Computed values

LaAu<sub>2</sub>B<sub>2</sub> [#139] by DFT-PBEsol => ρ<sub>0</sub> × λ (∥ c) 12.71 10⁻¹⁶ Ω m²